1. bare Mo(110), H2 adsorbed on a full inhibitor layer of trimethoxy(phenyl)silane (bound by SiPh(OMe)3 → SiC9H13O3* + ½ H2; 1.3 per nm²), 1.54 nm² cell: transition-state theory on optB88-vdW//r²SCAN+rVV10 (remark: r2SCAN+rVV10 missed its lab check on layers' densities and losses) activation energy for molecular desorption from the Arrhenius equation at 250 °C 0.17 eV, log10 of the first-order rate constant for molecular desorption in s⁻¹ at 150 °C 12.6, log10 of the first-order rate constant for molecular desorption in s⁻¹ at 250 °C 13.0
2. clean TiN(100), H2O adsorbed on a full inhibitor layer of butanal (bound by butanal → C4H7O* + ½ H2; 5.6 per nm²), cell footprint 1.78 nm²: transition-state theory on r²SCAN+rVV10 (remark: this method missed its lab check on layers' densities and losses; includes a rearrangement of the surface) activation energy for molecular desorption from the Arrhenius equation at 250 °C 1.00 eV, log10 of the pre-exponential for desorption of the adsorbed molecule without reaction, in s⁻¹, at 250 °C 17.0, log10 of the first-order rate constant for molecular desorption in s⁻¹ at 150 °C 5.0, log10 of the first-order rate constant for molecular desorption in s⁻¹ at 250 °C 7.3, log10 of the first-order rate constant for molecular desorption in s⁻¹ at 350 °C 8.9, log10 of the first-order rate constant for molecular desorption in s⁻¹ at 450 °C 10.0
3. amorphous HfO₂ with 6.7 OH per 100 Å² of surface, HfCl4 adsorbed on a full inhibitor layer of 1-hexyne (bound by BuCCH + OH* → C6H9* + H2O; 5.0 per nm²), less one molecule per cell,, cell footprint 1.19 nm²: transition-state theory on ωB97M-V//r²SCAN+rVV10 (remark: not checked against measurements; it binds more strongly between the inhibitors; one patch of a glass that a learned potential made; rates may be too high at low temperature; with estimated vibrations) activation energy for molecular desorption from the Arrhenius equation at 250 °C 0.58 eV, log10 of the first-order rate constant for molecular desorption in s⁻¹ at 150 °C 9.6, log10 of the first-order rate constant for molecular desorption in s⁻¹ at 250 °C 10.9, log10 of the first-order rate constant for molecular desorption in s⁻¹ at 350 °C 11.8
4. bare noncrystalline Al₂O₃, bis(ethylbenzene)molybdenum adsorbed, cell footprint 1.11 nm²: transition-state theory on rev-vdW-DF2//r²SCAN+rVV10 (remark: this method missed its lab check on desorption; crowded by its periodic images; includes a rearrangement of the surface; one patch of a glass that a learned potential made) activation energy for molecular desorption from the Arrhenius equation at 250 °C 1.48 eV, log10 of the first-order rate constant for molecular desorption in s⁻¹ at 150 °C 1.5, log10 of the first-order rate constant for molecular desorption in s⁻¹ at 250 °C 4.9, log10 of the first-order rate constant for molecular desorption in s⁻¹ at 350 °C 7.2, log10 of the first-order rate constant for molecular desorption in s⁻¹ at 450 °C 8.8
5. clean Ru(0001), dimethylbis(methylcyclopentadienyl)hafnium adsorbed on a full inhibitor layer of butanethiol (bound by BuSH → C4H9S* + ½ H2; 5.7 per nm²), less one molecule per cell,, cell footprint 1.57 nm²: transition-state theory on optB88-vdW//r²SCAN+rVV10 (remark: not checked against measurements; with estimated vibrations) activation energy for molecular desorption from the Arrhenius equation at 250 °C 0.83 eV, log10 of the first-order rate constant for molecular desorption in s⁻¹ at 150 °C 8.4, log10 of the first-order rate constant for molecular desorption in s⁻¹ at 250 °C 10.4, log10 of the first-order rate constant for molecular desorption in s⁻¹ at 350 °C 11.6
6. bare cubic-phase TaN(100) with a distortion, tricarbonyl(cycloheptatriene)molybdenum adsorbed, cell footprint 1.54 nm²: transition-state theory on rev-vdW-DF2//r²SCAN+rVV10 (remark: not checked against measurements; a structure isn't fully relaxed; its electronic state is in doubt; the adsorbed molecule has a nearly broken bond; the ideal slab's distortion is peculiar to this cell) activation energy for molecular desorption from the Arrhenius equation at 250 °C 3.24 eV, log10 of the first-order rate constant for molecular desorption in s⁻¹ at 150 °C -17.6, log10 of the first-order rate constant for molecular desorption in s⁻¹ at 250 °C -10.2, log10 of the first-order rate constant for molecular desorption in s⁻¹ at 350 °C -5.2, log10 of the first-order rate constant for molecular desorption in s⁻¹ at 450 °C -1.6
7. clean Pt(111), bis(acetylacetonato)dioxomolybdenum adsorbed, cell footprint 1.67 nm²: transition-state theory on rev-vdW-DF2//r²SCAN+rVV10 (remark: this method missed its lab check on desorption; its electronic state is in doubt) activation energy for molecular desorption from the Arrhenius equation at 250 °C 1.79 eV, log10 of the first-order rate constant for molecular desorption in s⁻¹ at 150 °C 2.5, log10 of the first-order rate constant for molecular desorption in s⁻¹ at 250 °C 6.6, log10 of the first-order rate constant for molecular desorption in s⁻¹ at 350 °C 9.3, log10 of the first-order rate constant for molecular desorption in s⁻¹ at 450 °C 11.3
8. amorphous Si3N4 with 4.3 NH2 and 4.3 NH per nm², carrying the product of Ru(PhEt)(Et-chd) → Ru(PhEt)* + Et-chd, H2 adsorbed, cell footprint 1.16 nm²: transition-state theory on r²SCAN+rVV10 (remark: not checked against measurements; includes a rearrangement of the surface; one patch of a glass that a learned potential made; the precursor's own reaction is doubtful; the reference surface relaxed to a lower form; the slab has a lower form) activation energy for molecular desorption from the Arrhenius equation at 250 °C 0.11 eV, log10 of the pre-exponential for desorption of the adsorbed molecule without reaction, in s⁻¹, at 250 °C 12.4, log10 of the first-order rate constant for molecular desorption in s⁻¹ at 150 °C 11.1, log10 of the first-order rate constant for molecular desorption in s⁻¹ at 250 °C 11.3, log10 of the first-order rate constant for molecular desorption in s⁻¹ at 350 °C 11.5, log10 of the first-order rate constant for molecular desorption in s⁻¹ at 450 °C 11.6